Computed values

PET-OMAD-S (machine-learned potential) predicts that Hg3ZnS2Se2 in I4/mmm has an E_f of -0.17 eV/atom.
DFT-LDA gives WMo2 in Fmmm (remark: doubtful: it includes the strain energy of another functional's geometry) an E_f of 0.00 eV/atom.
DFT-LDA gives ZrCo6Ge3Si3 in P-6m2 (remark: doubtful: it includes the strain energy of another functional's geometry) an E_f of -0.60 eV/atom.
DFT (PBEsol) gives ZrSi2N4 in I-42d (remark: doubtful: it includes the strain energy of another functional's geometry) an E_f of -1.22 eV/atom.
r2SCAN meta-GGA predicts that TaIrSi2 in Pmn21 (remark: doubtful: it includes the strain energy of another functional's geometry) has an E_f of -0.39 eV/atom.
DFT (PBEsol) gives half-Heusler TiPtGe an E_f of -0.90 eV/atom.
SevenNet-l3i5 (machine-learned potential) predicts that InNO4 in P3221 has an E_f of -0.47 eV/atom.
DFT (PBE) gives MoPtSe2Te2 in P3m1 (remark: doubtful: it includes the strain energy of another functional's geometry) an E_f of -0.23 eV/atom.
DFT (PBEsol) predicts that LaMn3Si2 in P6/mmm (magnetic ordering: ferromagnetic) has an E_f of -0.40 eV/atom.
DFT (PBEsol) predicts that Nb2Mo4Co7 in R3m has an E_f of -0.13 eV/atom.
PET-OMat-S (machine-learned potential) gives Ta3W2C5 in R-3m an E_f of -0.27 eV/atom.
r2SCAN meta-GGA predicts that TaMo2CrN4 in P3m1 (remark: doubtful) has an E_f of -0.69 eV/atom.
PET-OMat-S (machine-learned potential) gives Co2Pd2SiGe in Pm an E_f of -0.38 eV/atom.
PBE+U gives SrSb2V2O9 in Aea2 an E_f of -2.31 eV/atom.
r²SCAN+rVV10 gives Mn2SbCl in P3m1 (remark: doubtful: it includes the strain energy of another functional's geometry) an E_f of -0.39 eV/atom.
DFT (PBEsol) predicts that GaAlPSb in P3m1 has an E_f of -0.18 eV/atom.
PET-OMAD-S+D3(BJ) (machine-learned potential) gives In4Se3S in P3m1 an E_f of -0.46 eV/atom.
r2SCAN meta-GGA predicts that Sr2CoTeO6 in I4/m (remark: doubtful: it includes the strain energy of another functional's geometry) has an E_f of -2.09 eV/atom.
DFT-LDA predicts that Pb2GeSiO8 in Cmm2 (remark: doubtful: it includes the strain energy of another functional's geometry) has an E_f of -1.74 eV/atom.
PET-OMat-S (machine-learned potential) gives Si3C2Ge in P63mc an E_f of 0.18 eV/atom.
DFT (PBE) gives Ga4PAsSb2 in P1 (P1 configuration, 54% heteroatomic pairs) an E_f of -0.24 eV/atom.
rev-vdW-DF2 predicts that wurtzite HgS in P63mc has an E_f of -0.17 eV/atom. Measurements on HgS (α (cinnabar), P3121) find a formation enthalpy of -58.2 kJ/mol (298 K).
MACE-MPA-0 (machine-learned potential) predicts that Li4SrN2 in I41/amd has an E_f of -0.47 eV/atom.
DFT (PBE) gives CuAsCl4 in C2/m (remark: doubtful: it includes the strain energy of another functional's geometry) an E_f of -0.51 eV/atom.